[LAK] CaAg (Cmcm, orthorhombic) (remark: not checked against measurements): areal ballistic conductance for transport normal to the (001) plane = 0.646 ×10¹⁵ S/m², areal ballistic conductance for transport normal to the (100) plane = 0.457 ×10¹⁵ S/m², areal ballistic conductance for transport normal to the (010) plane = 0.510 ×10¹⁵ S/m², areal ballistic conductance for transport normal to the (110) plane = 0.480 ×10¹⁵ S/m², areal ballistic conductance for transport normal to the (101) plane = 0.599 ×10¹⁵ S/m², areal ballistic conductance for transport normal to the (011) plane = 0.640 ×10¹⁵ S/m²
[transition-state theory on r²SCAN+rVV10] OH-terminated amorphous SiO2 (4.1 OH nm⁻²), reaction [C2H3O2]* + Ru(PhEt)(Et-chd) → [C2H3O2]Ru(PhEt)* + Et-chd (Ru(PhEt)(Et-chd) = (1-ethyl-1,4-cyclohexadiene)(ethylbenzene)ruthenium) at a full inhibitor layer of acetic acid (bound by AcOH + OH* → C2H3O2* + H2O; 3.4 per nm²), 1.45 nm² supercell, gas pressure 10 Pa (remark: not checked against measurements; from a constrained structure, not a true saddle; one patch of a glass that a learned potential made; the products lie above the transition state; the slab has a lower form; with estimated vibrations): log₁₀ of the net reaction rate per surface site (s⁻¹) at 150 °C, side reactions ignored = -23.6, log₁₀ of the net reaction rate per surface site (s⁻¹) at 250 °C, side reactions ignored = -18.5, log₁₀ of the net reaction rate per surface site (s⁻¹) at 350 °C, side reactions ignored = -15.7
[r²SCAN + T-matrix and Boltzmann transport] cubic diamond (carbon), Cd_C, charge state -2, free-carrier scattering neglected, defect concentration 1 × 10²⁰ cm⁻³ (remark: this method missed its lab check on dopants that give free carriers): lattice thermal conductivity at 300 K with a boundary scattering length of 20 nm = 60.9 W/m-K, lattice thermal conductivity at 300 K with a boundary scattering length of 100 nm = 159 W/m-K, lattice thermal conductivity at 300 K with a boundary scattering length of 1000 nm = 285 W/m-K
[rev-vdW-DF2] MoO2Cl2 adsorbed on Si-terminated tetragonal MoSi2(112) precovered with 12.1 O per nm², 1.24 nm² cell (remark: the surface itself rearranges; an adsorbed state may be short-lived; it may split as it lands; the layer has a lower arrangement that the search missed; may include a further rebuilding of the surface): net Bader charge of the adsorbate = -0.42 e, work function shift upon adsorption = -0.21 eV, ω_max of the adsorbate (harmonic) = 1001 1/cm
[ωB97M-V/C-PCM//B3LYP-D4] hydrolytic cleavage of the germanium–silicon bond of the SiGe model compound Ge(SiH3)2(OH)-SiH3 by H2O in an aqueous medium, +3 explicit H2O, pure H2O, direct, no adduct (remark: this method missed its lab check): Gibbs free energy of the reactant complex relative to the separated reactants at 25 °C = 14.0 kJ/mol, activation free energy with respect to the isolated reactants at 25 °C (Ge–Si scission with Ge–O formation and H transfer) = 170.7 kJ/mol, free energy of the product complex with respect to the isolated reactants at 25 °C = 2.4 kJ/mol
[RPBE ΔSCF on r²SCAN+rVV10 geometries] clean Ir(111), Cl atom (in CH3Cl2Si; bonded to Si) of reacted SiMeCl3 (split into CH3Cl2Si (on Ir) and Cl (on Ir)), adsorbed at a surface density of 0.98 × 10¹⁴ per cm² (remark: not checked against measurements; other products may be lower): core-level Cl 2p3/2 binding-energy shift (relative to Cl bonded to Si in gaseous SiMeCl3, after adding the adsorbate-free surface's work function) = -2.07 eV
[r²SCAN+rVV10] bare monoclinic ZrO2(-111), C atom (bonded to 3 H and Si; one of 2 alike) of intact adsorbed SiMe2(NMe2)2, coverage 0.75 per nm²: r(C-H) = 1.09 Å, r(C-Si) = 1.87 Å, vertical position with respect to the top non-H surface atom prior to adsorption = 1.9 Å
[RPBE//rev-vdW-DF2] the reaction H2* → 2 H* on Mo(321) precovered with 7.2 C per nm², 1.11 nm² cell (remark: not checked against measurements; the surface itself rearranges): reaction energy for separately adsorbed reactants and products = -0.75 eV
[RPBE at r²SCAN's lattice] indium gallium zinc oxide (P2/m, monoclinic), nearest-neighbor N_O–Zn_Ga pair, Ga and Zn ordered in rows, charge +3, C1 symmetry, local vibrational mode: the highest of 3 (remark: its lab check passed, but had no case like this): harmonic vibrational wavenumber = 1056 1/cm
[r²SCAN with HSE06 band edges] α-trisilicon tetranitride, Sb_Si, 6c Wyckoff site, 4 N neighbors, mean distance 1.74 Å (remark: an unsure finite-size correction; the carriers may be the host's own; a charge may not be stable; the host's gap may be too narrow; this method missed its lab check): E(2-/3-) - E_VBM = 5.64 eV, E_CBM - E(2-/3-) = 0.49 eV
[ωB97X-D3(BJ)] protonolysis reaction RhCl(CO)2(g) + HCOOH(g) → Rh(HCOO)(CO)2(g) + HCl(g): change in entropy from reactants to products at 298 K and 1 bar = -42.4 J/(mol K), ZPE correction to ΔH_rxn = -9.5 kJ/mol
[r²SCAN] amorphous In-Ga-Zn oxide (In:Ga:Zn = 5:1:3), O atom (bonded to 2 In and 2 Zn at 1.99 to 2.29 Å), defect-free, quenched sample 3 (remark: such values missed their lab check; a learned potential made the glass): ¹⁷O quadrupolar coupling constant C_Q = 2.29 MHz, quadrupolar asymmetry parameter η_Q = 0.82
[HSE06 on r²SCAN geometries] elemental silicon (Fd-3m, cubic), K_i at the interstitial-type Frank partial, Burgers vector 1/3⟨111⟩, line along ⟨110⟩, fault plane (111), core structure: 5/7 ring, with every atom fourfold, one defect per 15.4 Å of line (remark: the same calculation in r2SCAN missed its lab check): binding energy to the dislocation (positive = attractive) for a mid-gap Fermi level, charge state 0 at the core and +1 in the bulk = 2.76 eV, defect–dislocation binding energy for q = +1, positive for attraction = 2.61 eV
[HSE06-D3(BJ) on r²SCAN+rVV10 geometries] lone O atom on a substrate-free monolayer of hexagonal BN with one vacant N site, the relaxed defect's two sides differ, and one is called the upper (remark: r2SCAN+rVV10 missed the one such barrier measured; only between two bound sites, not for getting free; leaving the opening costs more; partly strain, at r2SCAN+rVV10's lattice constant): barrier to pass through the sheet from where it lands (from above) = 0.33 eV, barrier to pass through the sheet from where it lands (from below) = 0.33 eV
[detailed balance with unit sticking on optB88-vdW//rev-vdW-DF2] Al(iPr-amd)(C2H5)2 on the Al/Ni-terminated NiAl(110) surface, iPr-amd: N,N'-diisopropylacetamidinate (remark: the same calculation in rev-vdW-DF2 missed its lab check on binding energies): log10 k_des(200 °C) in s⁻¹ = 7.1, log10 k_des(300 °C) in s⁻¹ = 9.1, log10 k_des(400 °C) in s⁻¹ = 10.4
[optB86b-vdW] 4-layer stack of InSe in AbbA BccB CbbC BccB stacking, registry given bottom first, anions in caps (remark: not checked against measurements): average electrostatic potential at the atoms of layer 2 relative to those of layer 1 (layers numbered from the bottom) = 7.8 mV, average electrostatic potential at the atoms of layer 3 relative to those of layer 2 (layers numbered from the bottom) = -0.6 mV, average electrostatic potential at the atoms of layer 4 relative to those of layer 3 (layers numbered from the bottom) = -17.7 mV
[r²SCAN+rVV10] a shorted capacitor of tetragonal (P4mm) BaTiO3 (001) between SrO-ended SrRuO3(001) electrodes, 17 cation planes thick, ending in TiO2, cubic perovskite SrRuO3 strained to fit the film, abrupt single-domain model, planes counted from the interface that the polarization points away from (remark: not checked against measurements): average cation Bader charge in cation layer 7 = 2.30 e, average cation Bader charge in cation layer 8 = 1.56 e, average cation Bader charge in cation layer 9 = 2.30 e, average cation Bader charge in cation layer 10 = 1.56 e, average cation Bader charge in cation layer 11 = 2.30 e, average cation Bader charge in cation layer 12 = 1.56 e
[RPBE//rev-vdW-DF2] bond scission of adsorbed CH3C(CH2)CH3 that gives CH3C(CH)CH3* and H* on copper (111) (remark: not checked against measurements): reaction energy for separately adsorbed reactants and products = 0.81 eV
[PBEsol + a Boltzmann size-effect model] hcp Zn (P63/mmc), averaged over orientations, single crystal with fully diffuse surfaces (remark: not checked against measurements): ρ(295 K) of a square wire, w = h = 5 nm = 24.1 μΩ-cm, ρ(295 K) of a square wire, w = h = 10 nm = 14.7 μΩ-cm, ρ(295 K) of a square wire, w = h = 20 nm = 9.97 μΩ-cm, ρ(295 K) of a square wire, w = h = 50 nm = 7.12 μΩ-cm
[ωB97M-V//ωB97X-D3(BJ)] the gas-phase ion-pair formation e⁻ + SiF2(OSiH3) → SiF(OSiH3)⁺ + F⁻ + e⁻ (remark: not checked against measurements): 0 K thermochemical threshold energy = 10.56 eV
[r²SCAN-D4//ωB97X-D3(BJ)] the gas-phase dissociative ionization e⁻ + AlH(OiPr) → Al(OiPr) + H⁺ + 2 e⁻ (remark: not checked against measurements): 0 K thermochemical threshold energy = 15.27 eV
[CCSD(T)//ωB97X-D3(BJ)] dissociative electron ionisation of an isolated SnFI molecule into SnF⁺, atomic iodine and 2 outgoing electrons (remark: not checked against measurements): 0 K thermochemical threshold energy = 9.98 eV
[HSE06] 4H-carborundum, Al_Si, 4H polytype, charge 0, spin 1/2, on the hexagonal site of Si, about C1 symmetry, nucleus: C with 3 Si at 1.85 to 1.86 Å and 1 Al at 2.01 Å, with the most spin (remark: the cell is far too small for this state; sensitive to the k-mesh; rough, as it's sensitive to the k-mesh): ¹³C isotropic hyperfine parameter a_iso = 9.29 MHz, dipolar ¹³C hyperfine coupling constant T (A∥ = a_iso + 2T) = 12.0 MHz
[r²SCAN+rVV10] SiH2Cl2 on the Ru(0001) surface covered by one monolayer of H occupying fcc threefold hollows, coverage 0.99 × 10¹⁴ cm⁻², molecular state: net Bader charge of the adsorbate = -0.01 e, Δφ upon adsorption = -0.19 eV
[r²SCAN-D4//ωB97X-D3(BJ)] the gas-phase ion-pair formation e⁻ + ZnH(OiPr) → ZnH⁻ + OiPr⁺ (rearranged) + e⁻ (remark: not checked against measurements): 0 K thermochemical threshold energy = 8.57 eV
[HSE06 on r²SCAN geometries] amorphous In-Ga-Zn-O (In:Ga:Zn = 2:1:3), Zn atom (neighbours O at 1.89, 1.90, 2.02 and 2.02 Å; nearest metal Ga at 2.88 Å; 2.48 Å from the defect) at interstitial H (charge +1; as a hydroxyl; nearest metals Zn at 2.5 Å, Zn at 2.5 Å, In at 2.7 Å, Zn at 2.7 Å and In at 3.0 Å) (remark: such values missed their lab check; a learned potential made the glass): C_Q (e²qQ/h) of ⁶⁷Zn = -24.8 MHz, quadrupolar asymmetry parameter η_Q = 0.27
[transition-state theory on r²SCAN+rVV10 (no better than guessing on published processes)] TiN(111), with a full layer of NH in the places of the next N versus amorphous SiO2 with 4.1 OH per nm², initial uptake of MoCl5 after the inhibitor (dimethylamino)trimethylsilane (100 Pa; a full layer wherever it stays), at 10 Pa precursor (remark: this method missed its lab check on sticking probabilities; first steps on ideal surfaces, not a film's selectivity; one patch of a glass that a learned potential made; the slab has a lower form; this approach missed its lab check on selectivity): log10 of the uptake rate on NH-covered TiN over that on SiO2 (250 °C) = 16.2
[PBEsol + a wind-force scattering model] elemental tantalum (Im-3m, cubic), hop of a single Pd impurity into an adjacent Ta vacancy, hop length 2.86 Å, hop vector (0.5, 0.5, 0.5) in units of the lattice vectors a, b, c (remark: the same calculation in r2SCAN missed its lab check; its sign is often wrong in transition metals): electron-wind parameter K = ρZ_wind for I ∥ jump vector, counted negative when the wind drives the atom along the electron flow = 42 μΩ-cm
[r²SCAN] amorphous In-Ga-Zn-O (In:Ga:Zn = 4:2:3), O atom (bonded to 2 In and 2 Zn; 2.88 Å from the defect) at an O vacancy (charge 0; the missing O was bonded to 3 In and 1 Zn; nearest metals In at 1.9 Å, In at 2.2 Å, Zn at 2.3 Å, In at 2.3 Å and Zn at 3.2 Å) (remark: such values missed their lab check; a learned potential made the glass; it may ionize in a larger cell): ¹⁷O quadrupolar coupling constant C_Q = 2.23 MHz, quadrupolar asymmetry parameter η_Q = 0.52
[ωB97M-V//ωB97X-D3(BJ)] the gas-phase dissociative electron attachment e⁻ + SiH2FI → SiH2F⁻ + I (remark: not checked against measurements): 0 K thermochemical threshold energy = 1.72 eV
[PBE0-D3(BJ)//ωB97X-D3(BJ)] gas-phase dissociation GeHEt2 → GeHEt + C2H5 (remark: not checked against measurements): D_0 = 2.00 eV
[ωB97M-V//ωB97X-D3(BJ)] gaseous ZnMePh, name: methyl(phenyl)zinc: energy change of the cation on relaxation from the neutral geometry = -0.25 eV